Calculated properties

When orthorhombic Sr3GeAs4 in No. 62 is calculated with r2SCAN+rVV10, the nearest-neighbour Ge–As distance is 2.36 Å and the nearest-neighbour Sr–As distance is 3.01 Å.
We ran r2SCAN+U on triclinic V2Cr3Mn3O16 in No. 1 and found that its mean Bader charge on manganese atoms is 1.98 e, its mean Bader charge on chromium atoms is 1.95 e, its mean Bader charge on vanadium atoms is 2.37 e and its mean Bader charge on oxygen atoms is -1.03 e.
We ran r2SCAN+rVV10 on monoclinic VRbCsSe3 in No. 12 and found that its mean Bader charge on cesium atoms is 0.80 e, its mean Bader charge on rubidium atoms is 0.82 e, its mean Bader charge on vanadium atoms is 1.38 e and its mean Bader charge on selenium atoms is -1.00 e.
We ran DFT (r2SCAN) on rhombohedral InPtRu2Sc4 in No. 166 and found that its energy width ΔE of the hyperbolic window is 0.00 eV and its mean imaginary part of the interband dielectric function from 800 to 2500 nm is 51.
When PbHfSi2O7 in C2 is calculated with DFT (r2SCAN), the silicon electric field gradient (Vzz) is 2.14 ×10²¹ V/m² and the asymmetry parameter η of the Si EFG tensor is 0.93.
When triclinic RhCuLa2O6 in No. 2 is calculated with r2SCAN+U, the formation energy from the elements is -2.4 eV atom⁻¹.
When tetragonal Ag3Ti in No. 129 is calculated with DFT (r2SCAN), the cell volume per atom is 17 A^3/atom.
When rhombohedral In2Ag2Mg2La in No. 166 is calculated with DFT (r2SCAN), the CIELAB lightness L* is 77, the a* is -2, the colour coordinate b* is 2 and the metric chroma C*ab is 2.
We ran DFT (r2SCAN) on Ir2FeAl in Fm-3m and found that its formation energy from the elements is -0.6 eV atom⁻¹.
We ran DFT (r2SCAN) on tetragonal Pd4La2SbAs3 in No. 115 and found that its electron occupation of the 5s subshell per antimony atom is 1.6, its EF-referenced center of mass of the occupied Sb 5s partial DOS is -9.82 eV, its electron occupation of the 5p subshell per antimony atom is 3.3, its EF-referenced center of mass of the occupied Sb 5p partial DOS is -3.90 eV, its electron occupation of the 4s subshell per arsenic atom is 1.6 and its EF-referenced center of mass of the occupied As 4s partial DOS is -11.47 eV.
When Ba3Mn2IrO9 in R-3m is calculated with r2SCAN+U, the electron effective mass for density of states calculations is 4.2 mₑ, the 300 K effective density of conduction-band states NC is 2.2e+20 cm^-3, the ΔE to next CB (same spin) is 0.49 eV, the hole effective mass mp* is 6.5 mₑ, the valence band DOS mass is 8.0 mₑ and the effective valence band density of states (300 K) is 5.6e+20 cm^-3.
When lacunar spinel V4GaSe8 in No. 216 is calculated with DFT (r2SCAN), the small-sphere absorption in water over the 400–700 nm range is 9.8 μm²/μm³ and the small-sphere absorption in water over the 700–1350 nm range is 2.2 μm²/μm³.
When A15 GaMo3 is calculated with DFT (r2SCAN), the mean Bader charge on molybdenum atoms is 0.10 e and the mean Bader charge on gallium atoms is -0.29 e.
When triclinic N2O4IF5 in No. 2 is calculated with r2SCAN+rVV10, the electron occupation of the 2p subshell per nitrogen atom is 2.1, the DOS-weighted average of E − E_VBM over occupied N 2p states is -7.90 eV, the electron occupation of the 5p subshell per iodine atom is 1.8, the DOS-weighted average of E − E_VBM over occupied I 5p states is -6.54 eV, the electron occupation of the 2p subshell per oxygen atom is 4.1 and the DOS-weighted average of E − E_VBM over occupied O 2p states is -3.94 eV.
We ran r2SCAN+U on monoclinic Pb2VO10Se3 in No. 14 and found that its VBM offset between the two spin channels is 0.76 eV and its E_CBM(opposite spin) − E_CBM is 0.67 eV.
When orthorhombic AuLaOTe in No. 67 is calculated with r2SCAN shifted to the HSE06 gap, the computed E_onset − Eg is 1.02 eV, the E_onset (direct absorption, α = 10/μm) is 2.68 eV, the optical absorption coefficient for vertical transitions at a wavelength of 589 nm is 0.58 per μm and the ideal solar cell efficiency for a 0.5 μm thick absorber with direct absorption only is 10.3 %.